DFT results

compound, symmetry, theory, result
MgMn5Se6, "C2/m, #12", r2SCAN meta-GGA, elastic constant (C46) 1.9 GPa
BaScSe3, "C2/m, #12", r2SCAN+rVV10, elastic constant (C46) 4.1 GPa
Sc6GeAs3S2, "C2/m, #12", r2SCAN meta-GGA, elastic constant (C44) 83.2 GPa; elastic constant (C55) 56.4 GPa; elastic constant (C66) 52.4 GPa; elastic constant (C15) 15.4 GPa; elastic constant (C25) -8.7 GPa; elastic constant (C35) -5.1 GPa
SrHfSi2O7, "P21/c, #14", r2SCAN meta-GGA, elastic constant (C44) 98.6 GPa; elastic constant (C55) 43.8 GPa; elastic constant (C66) 58.4 GPa; elastic constant (C15) -10.5 GPa; elastic constant (C25) -5.1 GPa; elastic constant (C35) 2.7 GPa